formula	symmetry	method	result
Ni5PtSn2	No. 139	DFT-r2SCAN	interband imaginary permittivity ε″ at 0.5 eV 35; interband imaginary permittivity ε″ at 0.75 eV 68; interband imaginary permittivity ε″ at 1 eV 74; interband imaginary permittivity ε″ at 1.25 eV 64; interband imaginary permittivity ε″ at 1.5 eV 46; interband imaginary permittivity ε″ at 2 eV 23
Y2CoNiGe4	No. 38	DFT-r2SCAN	interband imaginary permittivity ε″ at 3 eV 13; interband imaginary permittivity ε″ at 5 eV 11
Y2Pt3AuGa4	No. 115	DFT-r2SCAN	interband imaginary permittivity ε″ at 0.5 eV 95; interband imaginary permittivity ε″ at 0.75 eV 56; interband imaginary permittivity ε″ at 1 eV 38; interband imaginary permittivity ε″ at 1.25 eV 26; interband imaginary permittivity ε″ at 1.5 eV 20; interband imaginary permittivity ε″ at 2 eV 11
Ti6PtSn	Pm-3	DFT-r2SCAN	interband imaginary permittivity ε″ at 0.5 eV 79; interband imaginary permittivity ε″ at 0.75 eV 65; interband imaginary permittivity ε″ at 1 eV 48; interband imaginary permittivity ε″ at 1.25 eV 48; interband imaginary permittivity ε″ at 1.5 eV 46; interband imaginary permittivity ε″ at 2 eV 17
Au4In3Sn3	P3m1	DFT-r2SCAN	interband imaginary permittivity ε″ at 3 eV 9.2; interband imaginary permittivity ε″ at 5 eV 4.1
MgRhPtGa	F-43m	DFT-r2SCAN	interband imaginary permittivity ε″ at 0.5 eV 34; interband imaginary permittivity ε″ at 0.75 eV 28; interband imaginary permittivity ε″ at 1 eV 22; interband imaginary permittivity ε″ at 1.25 eV 20; interband imaginary permittivity ε″ at 1.5 eV 18; interband imaginary permittivity ε″ at 2 eV 15
ZrSe	No. 194	DFT-r2SCAN	interband imaginary permittivity ε″ at 3 eV 10; interband imaginary permittivity ε″ at 5 eV 6.2
Sr3Pt8In	No. 160	DFT-r2SCAN	interband imaginary permittivity ε″ at 0.5 eV 58; interband imaginary permittivity ε″ at 0.75 eV 38; interband imaginary permittivity ε″ at 1 eV 27; interband imaginary permittivity ε″ at 1.25 eV 36; interband imaginary permittivity ε″ at 1.5 eV 27; interband imaginary permittivity ε″ at 2 eV 22
Nb2RhAu	No. 123	DFT-r2SCAN	interband imaginary permittivity ε″ at 3 eV 18; interband imaginary permittivity ε″ at 5 eV 9.8
holmium digallide	No. 191	DFT-r2SCAN	interband imaginary permittivity ε″ at 0.5 eV 9.8; interband imaginary permittivity ε″ at 0.75 eV 8.5; interband imaginary permittivity ε″ at 1 eV 6.9; interband imaginary permittivity ε″ at 1.25 eV 9.7; interband imaginary permittivity ε″ at 1.5 eV 15; interband imaginary permittivity ε″ at 2 eV 15
Mg2GaAs	No. 166	DFT-r2SCAN	interband imaginary permittivity ε″ at 3 eV 16; interband imaginary permittivity ε″ at 5 eV 10
Zr2CuZn	P4/mmm	DFT-r2SCAN	interband imaginary permittivity ε″ at 3 eV 13; interband imaginary permittivity ε″ at 5 eV 8.6
Pd15Zn4Sb	P4/mmm	DFT-r2SCAN	interband imaginary permittivity ε″ at 3 eV 11; interband imaginary permittivity ε″ at 5 eV 5.4
CaNiGa3Ge	I4mm	DFT-r2SCAN	interband imaginary permittivity ε″ at 0.5 eV 82; interband imaginary permittivity ε″ at 0.75 eV 56; interband imaginary permittivity ε″ at 1 eV 42; interband imaginary permittivity ε″ at 1.25 eV 37; interband imaginary permittivity ε″ at 1.5 eV 28; interband imaginary permittivity ε″ at 2 eV 31
MgNi4Sn6	I-42m	DFT-r2SCAN	interband imaginary permittivity ε″ at 0.5 eV 130; interband imaginary permittivity ε″ at 0.75 eV 77; interband imaginary permittivity ε″ at 1 eV 34; interband imaginary permittivity ε″ at 1.25 eV 19; interband imaginary permittivity ε″ at 1.5 eV 16; interband imaginary permittivity ε″ at 2 eV 20
Ti4NbMn	No. 12	DFT-r2SCAN	interband imaginary permittivity ε″ at 0.5 eV 101; interband imaginary permittivity ε″ at 0.75 eV 49; interband imaginary permittivity ε″ at 1 eV 44; interband imaginary permittivity ε″ at 1.25 eV 35; interband imaginary permittivity ε″ at 1.5 eV 31; interband imaginary permittivity ε″ at 2 eV 27
ScHf2Al6	P6/mmm	DFT-r2SCAN	interband imaginary permittivity ε″ at 0.5 eV 35; interband imaginary permittivity ε″ at 0.75 eV 23; interband imaginary permittivity ε″ at 1 eV 21; interband imaginary permittivity ε″ at 1.25 eV 23; interband imaginary permittivity ε″ at 1.5 eV 23; interband imaginary permittivity ε″ at 2 eV 18
Ta5GaAlSn	No. 69	DFT-r2SCAN	interband imaginary permittivity ε″ at 3 eV 18; interband imaginary permittivity ε″ at 5 eV 10
Sc8P3NSe3	No. 166	DFT-r2SCAN	interband imaginary permittivity ε″ at 0.5 eV 33; interband imaginary permittivity ε″ at 0.75 eV 9.0; interband imaginary permittivity ε″ at 1 eV 13; interband imaginary permittivity ε″ at 1.25 eV 11; interband imaginary permittivity ε″ at 1.5 eV 8.5; interband imaginary permittivity ε″ at 2 eV 6.6
SrAu10Bi	No. 47	DFT-r2SCAN	interband imaginary permittivity ε″ at 0.5 eV 58; interband imaginary permittivity ε″ at 0.75 eV 54; interband imaginary permittivity ε″ at 1 eV 50; interband imaginary permittivity ε″ at 1.25 eV 32; interband imaginary permittivity ε″ at 1.5 eV 25; interband imaginary permittivity ε″ at 2 eV 14
NbSe2S	No. 11	r2SCAN+rVV10	interband imaginary permittivity ε″ at 3 eV 7.1; interband imaginary permittivity ε″ at 5 eV 11
BaPdPtAu3	No. 187	DFT-r2SCAN	interband imaginary permittivity ε″ at 0.5 eV 11; interband imaginary permittivity ε″ at 0.75 eV 18; interband imaginary permittivity ε″ at 1 eV 23; interband imaginary permittivity ε″ at 1.25 eV 26; interband imaginary permittivity ε″ at 1.5 eV 28; interband imaginary permittivity ε″ at 2 eV 13
LaZn9Al2	No. 141	DFT-r2SCAN	interband imaginary permittivity ε″ at 0.5 eV 153; interband imaginary permittivity ε″ at 0.75 eV 103; interband imaginary permittivity ε″ at 1 eV 61; interband imaginary permittivity ε″ at 1.25 eV 52; interband imaginary permittivity ε″ at 1.5 eV 50; interband imaginary permittivity ε″ at 2 eV 34
NiCu3	No. 166	DFT-r2SCAN	interband imaginary permittivity ε″ at 0.5 eV 61; interband imaginary permittivity ε″ at 0.75 eV 43; interband imaginary permittivity ε″ at 1 eV 29; interband imaginary permittivity ε″ at 1.25 eV 21; interband imaginary permittivity ε″ at 1.5 eV 17; interband imaginary permittivity ε″ at 2 eV 15